harmonic transition-state theory on RPBE//rev-vdW-DF2 predicts that the reaction Al(CH3CH(CH2)CH3)3* → Al(CH3CH(CH2)CH3)2* + CH3CH(CH2)CH3* on Al-terminated θ-CuAl2(001) precovered with 21.9 Cu per nm² (lateral cell area: 1.83 nm²) (remark: the layer has a lower arrangement that the search missed; the layer is metastable; may be too fast, as any rise to the separated fragments isn't counted) has a log10 of the forward rate constant in s⁻¹ (200 °C) of 11.5, a log10 of the forward rate constant in s⁻¹ (300 °C) of 11.8, a log10 of the forward rate constant in s⁻¹ (400 °C) of 12.0 and a log10 of the reaction probability per collision from the gas (300 °C) of -7.6.
PBE0-D3(BJ)//ωB97X-D3(BJ) gives gaseous SnMe(vinyl) (name: methyl(vinyl)tin) (remark: not checked against measurements) a vertical ionization energy of 7.94 eV, an adiabatic ionization energy of 7.58 eV, a vertical electron affinity of 0.80 eV, an adiabatic electron affinity of 0.94 eV and an anion vertical detachment energy of 0.97 eV.
LDA on r2SCAN+rVV10 geometries gives a free-standing (010) film of 8 cation layers cut from brookite (Pbca) TiO2 (indexed on a 9.2 × 5.4 × 5.1 Å cell, bare) (remark: not checked against measurements; these methods wrongly put other TiO2 phases below rutile) an energy relative to the bulk rutile (P42/mnm) phase of 187.5 meV per cation and an energy of the crystal that it was cut from relative to the bulk rutile (P42/mnm) phase of -31.7 meV per cation.
r2SCAN+rVV10 gives Sr-substituted polar orthorhombic Hf0.5Zr0.5O2 with Sr on 3.12% of cation sites and 1.56% of the O sites vacant to compensate it (cell and ions relaxed to zero stress, single Zr16Hf15SrO63 SQS cell) an effective coordination number of O of 3.4 and a mean bond length of O of 2.137 Å.
harmonic transition-state theory on RPBE//rev-vdW-DF2 gives the elementary step SiFI3* → SiI3* + F* on the Si-terminated (011) surface of PtSi (axes b < a < c) (remark: the path may rise further; only an estimate, as no saddle converged; further bonds break past the saddle) a log10 of the reaction probability per collision from the gas (300 °C) of -10.4.
transition-state theory on r2SCAN+rVV10 predicts that the reaction MoCp2H2 → MoH(C5H5)2* + H* (MoCp2H2 = bis(cyclopentadienyl)dihydridomolybdenum) on amorphous Al2O3 with 7.2 OH per 100 Å² of surface (at a gas pressure of 10 Pa, in a 1.11 nm² simulation cell) (remark: this method missed its lab check on sticking probabilities; one patch of a glass that a learned potential made; the product can fall back, so it assumes a further step that takes 1 s; the slab has a lower form; with estimated vibrations) has a log10 of the net rate per site in s⁻¹, ignoring competing reactions (150 °C) of -22.4, a log10 of the net rate per site in s⁻¹, ignoring competing reactions (250 °C) of -20.7, a log10 of the net rate per site in s⁻¹, ignoring competing reactions (350 °C) of -19.6 and a log10 of the net rate per site in s⁻¹, ignoring competing reactions (450 °C) of -18.8.
scalar-relativistic r2SCAN gives a free pair of neutral cobalt and cadmium atoms (for the lowest-energy unrestricted determinant found) (remark: spin-contaminated, so the true ground state's may differ) a net number of unpaired spins (0.9 Å apart) of 1, a net number of unpaired spins (1 Å apart) of 1, a net number of unpaired spins (1.2 Å apart) of 1, a net number of unpaired spins (1.5 Å apart) of 1 and a net number of unpaired spins (1.6 Å apart) of 1.
DFT-LDA gives TiO2 (rutile) (C2/c phase, (111) film at 50% of the coherency strain on MoO2, ideal rutile frame with a ≤ b) (remark: not checked against measurements) a lattice constant a of 4.621 Å, a lattice constant b of 4.621 Å, a lattice constant c of 2.903 Å, a volume per formula unit of 30.99 Å³ and a largest deviation of a cell angle from 90° of 1.5 degrees.
r2SCAN+rVV10 gives the reaction OH* + MeSO3H → O3SMe* + H2O (surface group's replacement) on amorphous SiO2 with 4.1×10¹⁴ OH/cm² (lateral cell area of 1.45 nm²) (remark: one patch of a glass that a learned potential made) a zero-point correction to the activation barrier (from the adsorbed state) of -0.04 eV, a zero-point correction to the transition-state energy (relative to the separated reactants) of 0.01 eV, a zero-point correction to the adsorption energy before reaction of 0.05 eV and a zero-point correction to the reaction energy (from the separated reactants to the separated products) of -0.04 eV.
ωB97M-V//ωB97X-D3(BJ) gives the gas-phase dissociation InF2I⁻ → InF2 + I⁻ (remark: not checked against measurements) a dissociation energy at 0 K of 2.02 eV.
ωB97M-V//ωB97X-D3(BJ) gives IrF3⁻(g) → IrF2(g) + F⁻(g) (remark: not checked against measurements; a ground state's spin is unsure) a dissociation energy at 0 K of 2.60 eV.
LAK on r2SCAN geometries gives an O atom (bonded to 1 In, 1 Ga and 1 Zn; to 1 In, 1 Ga and 2 Zn without the defect; 3.66 Å from the defect) at interstitial H (charge -1; as a hydroxyl; nearest metals Zn at 2.3 Å, Zn at 2.4 Å, Ga at 2.7 Å, Zn at 2.7 Å and Ga at 2.7 Å) in amorphous In-Ga-Zn-O (In:Ga:Zn = 2:2:1) (remark: such values missed their lab check; a learned potential made the glass; the structure isn't a minimum in HSE06; metals trap two of the electrons, and in HSE06 such forms are almost never as stable as charge +1) a quadrupole coupling C_Q of ¹⁷O of 5.56 MHz.
r2SCAN+rVV10 gives the reaction Si-O + HCl → Si-Cl + H-O of one molecule with one Si-O bond in organosilicate glass (SiCOH) with 25% of its bridges as Si-CH2-Si (Si32C16O48H32 model) (for one representative 1.63 Å Si–O bond, attacked Si coordinated by 3 O and 1 C, leaving O by 2 Si, Si–O–Si angle 140°) (remark: the glass is a bond-switching model) a zero-point correction to the energy of the molecule beside the bond before it reacts (relative to the free gas and the empty glass) of 0.05 eV.
HSE06 on r2SCAN+rVV10 geometries gives centrosymmetric orthorhombic (Pbcn) ZrO2 with Sc dopants on 12.5% and Nb dopants on 12.5% of the metal sites (cell and ions relaxed to zero stress, single Zr24Sc4Nb4O64 SQS cell) (remark: not checked against measurements) a highest filled level relative to the polar Pca21 phase's (aligned at the anions) of -0.35 eV and a lowest empty level relative to the polar Pca21 phase's (aligned at the anions) of 0.24 eV.
r2SCAN ΔSCF predicts that an In atom (neighbours O at 2.09, 2.13, 2.22, 2.22, 2.26 and 2.26 Å; nearest metal Zn at 3.13 Å) in amorphous In-Ga-Zn-O (In:Ga:Zn = 1:1:2) (defect-free quenched configuration #2) (remark: not checked against measurements; a learned potential made the glass) has a core-level In 3d binding-energy shift (relative to its element's mean in the defect-free film) of -0.28 eV.
r2SCAN with semicore states predicts that a Ga atom (bonded to 4 O at 1.85 to 1.87 Å) in amorphous phase of InGaZnO4 (3 K/ps quench) (defect-free quenched configuration #8) (remark: such values missed their lab check; a learned potential made the glass) has a quadrupole coupling C_Q of ⁷¹Ga of 10.7 MHz.
ωB97M-V//r2SCAN+rVV10 gives HfI4 adsorbate on non-crystalline HfO2 with an areal density of 6.7 OH groups per nm² (molecularly adsorbed at 0.84 per nm²) (remark: not checked against measurements; one small patch, and a learned potential made the glass) an adsorption energy (negative if bound) of -3.24 eV.
harmonic transition-state theory on optB88-vdW//rev-vdW-DF2 gives the reaction Hacac* → acac* + H* on Sc/Si-terminated ScSi(010) (axes c < a < b) (Hacac: acetylacetone (enol), acac: acetylacetonate) (remark: the same calculation in rev-vdW-DF2 missed its lab check on barriers; the program warned about an electronic state) a log10 of the forward rate constant in s⁻¹ (200 °C) of 6.0, a log10 of the forward rate constant in s⁻¹ (300 °C) of 7.2, a log10 of the forward rate constant in s⁻¹ (400 °C) of 8.1, a log10 of the backward rate constant in s⁻¹ (300 °C, per site at unit coverages) of -1.3 and a log10 of the reaction probability per collision from the gas (300 °C) of 0.0.
r2SCAN meta-GGA gives the CsCl-type RhAl(110) / 4 atomic planes of bcc Ta(110) / CsCl-type RhAl(110) junction (bottom layer first, near-coincidence cell with 4, 6 and 4 surface unit cells, strain no more than 2.7%, twist angles between neighbouring crystals' close-packed directions θ1 = 16°, θ2 = 16°) (remark: an idealized interface) an interlayer spacing (between the Ta and the upper RhAl) of 2.35 Å, a shortest Ta-Al distance (between the Ta and the upper RhAl) of 2.81 Å and a shortest Ta-Rh distance (between the Ta and the upper RhAl) of 2.76 Å.
PBEsol on HSE06 geometries gives O on N's site next to a vacancy of Al in wurtzite AlN (P63mc) (charge +1, spin 3/2, about Cs symmetry, nucleus: Al with 4 N at 1.87 to 1.88 Å, 1.88 Å from the atom with the most spin, mean of 2 alike, the lower in isotropic coupling's size of 2 such) (remark: a state with opposed spins is lower; the ground state is unsure) a quadrupole coupling eQVzz/h of ²⁷Al of -2.98 MHz and a net spin on the atom (in its Voronoi cell) of 0.003 electrons.
ωB97M-V//ωB97X-D3(BJ) predicts that gaseous RhOF⁺ (doublet, cation of: fluorooxorhodium) has an electronic energy of the quartet relative to the doublet of 0.53 eV.
PBE0-D3(BJ) predicts that the gas-phase reaction Cr(PF3)5 → Cr(PF3)4 + PF3 (remark: this method missed its lab check) has a bond dissociation enthalpy at 298 K of 176.6 kJ/mol and a reaction entropy at 298 K and 1 bar of 166 J/(mol K).
PBE0-D3(BJ) gives the gas-phase reaction GaMe2(StBu) → GaMe2 + StBu a Ga-S distance to the leaving ligand in the reactant of 2.196 Å, a total Wiberg-Mayer bond order to the leaving ligand of 1.13, a relaxed force constant of the bond that breaks of 200 N/m, a Bader charge on the leaving ligand in the reactant of -0.48 e and an electronic dissociation energy to unrelaxed fragments of 359 kJ/mol.
ωB97M-V/C-PCM//B3LYP-D4 predicts that the reaction of the SiGe oxide model cluster SiF3-OGe(OH)3 with HF and H3O⁺ in water that breaks the Si–O bond (associative route in 1 M pre-associated etchant with 3 extra explicit solvent waters) (remark: this method missed its lab check; in ωB97M-V/SMD it lies below a neighboring minimum, so is no barrier from that side) has a Gibbs energy of the third transition state relative to the separated reactants (H transfer, 25 °C) of 37.3 kJ/mol.